Simulation summary

compound  system  theory  remark  result
amorphous HfO2 with 6.7×10¹⁴ OH/cm²  reaction [C4H9S]* + Hf(NEtMe)4 → NEtMe* + [C4H9S]Hf(NEtMe)3 (Hf(NEtMe)4 = tetrakis(ethylmethylamido)hafnium) at a full inhibitor layer of butanethiol (bound by BuSH + OH* → C4H9S* + H2O; 3.3 per nm²), less one molecule per cell,, 1.19 nm² supercell  optB88-vdW//r2SCAN+rVV10  not checked against measurements; an unconfirmed saddle; one patch of a glass that a learned potential made  transition-state energy relative to the separated reactants 0.05 eV; activation barrier from the adsorbed state 1.54 eV
clean Ru(0001)  reaction HfCl4 → HfCl3* + Cl* at a full inhibitor layer of trichloro(propyl)silane (bound by Si(nPr)Cl3 → SiC3H7Cl* + 2 Cl*; 1.3 per nm²), less one molecule per cell,, 1.57 nm² supercell  r2SCAN+rVV10  not checked against measurements; an unconfirmed saddle; the inhibitors move aside, over an unknown barrier  transition-state energy relative to the separated reactants -2.86 eV; activation barrier from the adsorbed state 0.14 eV; ΔETS = ETS(with inhibitor) − ETS(without inhibitor), best site on each surface -0.04 eV
clean W(110)  reaction HfCl4 → HfCl3* + Cl* at a full inhibitor layer of acetylacetone (enol) (bound by Hacac → C5H7O2* + ½ H2; 2.7 per nm²), less one molecule per cell,, 1.48 nm² supercell  optB88-vdW//r2SCAN+rVV10  not checked against measurements  transition-state energy relative to the separated reactants -2.47 eV; activation barrier from the adsorbed state 0.13 eV; ΔETS = ETS(with inhibitor) − ETS(without inhibitor), best site on each surface -0.03 eV; ΔE_rxn (separated reactants → adsorbed products) -2.50 eV
amorphous SiO2 with 4.1×10¹⁴ OH/cm²  reaction O-H* + RuCp2 → O-Ru(C5H5)* + CpH (RuCp2 = bis(cyclopentadienyl)ruthenium) at a full inhibitor layer of acetic acid (bound by AcOH + OH* → C2H3O2* + H2O; 3.4 per nm²), less one molecule per cell,, 1.45 nm² supercell  rev-vdW-DF2//r2SCAN+rVV10  not checked against measurements; one patch of a glass that a learned potential made; the slab has a lower form  transition-state energy relative to the separated reactants 1.64 eV; activation barrier from the adsorbed state 2.19 eV; ΔETS = ETS(with inhibitor) − ETS(without inhibitor), best site on each surface 1.00 eV; ΔE_rxn (separated reactants → adsorbed products) 0.66 eV; ΔE, separated reactants → separated products 1.88 eV
amorphous Al2O3 with 7.2×10¹⁴ OH/cm²  reaction O-H* + MoCl5 → O-MoCl4* + HCl at a full inhibitor layer of CF3C2H4SH (bound by CF3C2H4SH + OH* → C3H4SF3* + H2O; 2.7 per nm²), 1.11 nm² supercell  r2SCAN+rVV10  not checked against measurements; an unconfirmed saddle; one patch of a glass that a learned potential made; other bonds change too; the slab has a lower form  transition-state energy relative to the separated reactants 0.21 eV; activation barrier from the adsorbed state 2.06 eV; ΔETS = ETS(with inhibitor) − ETS(without inhibitor), best site on each surface 1.52 eV
hydroxylated monoclinic ZrO2(-111), with 4.5 bridging OH per nm²  reaction [C6H5N]H* + HfCl4 → [C6H5N]HfCl3* + HCl at a full inhibitor layer of aniline (bound by aniline + OH* → C6H6N* + H2O; 2.3 per nm²), 1.33 nm² cell  optB88-vdW//r2SCAN+rVV10  not checked against measurements; a higher saddle may lie on the way; from a constrained structure, not a true saddle; the true top may be higher  transition-state energy relative to the separated reactants -0.35 eV; activation barrier from the adsorbed state 1.12 eV
amorphous Si3N4 with 4.3 NH2 and 4.3 NH per nm²  reaction [CO2]H* + RuO4 → [CO2]ORuO2(OH)* at a full inhibitor layer of HCOOH (bound by HCOOH + NH2* → CHO2* + NH3; 4.3 per nm²), 1.16 nm² cell  r2SCAN+rVV10  not checked against measurements; its edge-sharing tetrahedra may be unusually reactive; one patch of a glass that a learned potential made; the slab has a lower form  transition-state energy relative to the separated reactants 0.16 eV; activation barrier from the adsorbed state 0.69 eV; ΔE_rxn (separated reactants → adsorbed products) -2.31 eV
a-C:H with a hydrogen content of 36 at.% (simulation cell C96H54)  reaction C=C + H2O → C(OH)-CH of one molecule with one C=C bond, search over bonds of this kind, lowest result  r2SCAN+rVV10  barely checked against measurements; the glass is a bond-switching model; probably about 0.2 eV too low, to judge by coupled cluster on molecules  TS energy (relative to the isolated molecule and bare glass) 1.39 eV
bare TiN(100) surface  reaction HfCl4 → HfCl4* (between the inhibitors) at a full inhibitor layer of acetylacetone (enol) (bound by Hacac → C5H7O2* + ½ H2; 3.4 per nm²), less one molecule per cell,, 1.78 nm² supercell  rev-vdW-DF2//r2SCAN+rVV10  not checked against measurements; the top may be a constrained point on the way into the layer  transition-state energy relative to the separated reactants -0.64 eV
clean Mo(110)  reaction [C6H17N2Si]* + Mo(cht)(CO)3 → [C6H17N2Si]Mo(cht)(CO)2* + CO (Mo(cht)(CO)3 = tricarbonyl(cycloheptatriene)molybdenum) at a full inhibitor layer of bis(dimethylamino)dimethylsilane (bound by SiMe2(NMe2)2 → SiC6H17N2* + ½ H2; 2.0 per nm²), 1.54 nm² supercell  rev-vdW-DF2//r2SCAN+rVV10  not checked against measurements; an unconfirmed saddle  transition-state energy relative to the separated reactants 1.23 eV; activation barrier from the adsorbed state 1.82 eV
clean Cu(111)  reaction [CH2O3S]H* + RuO4 → [CH2O3S]ORuO2(OH)* at a full inhibitor layer of methanesulfonic acid (bound by MeSO3H → CH3SO3* + ½ H2; 5.4 per nm²), 1.48 nm² supercell  optB88-vdW//r2SCAN+rVV10  not checked against measurements; an unconfirmed saddle; the reference layer relaxed to a lower form  transition-state energy relative to the separated reactants 0.80 eV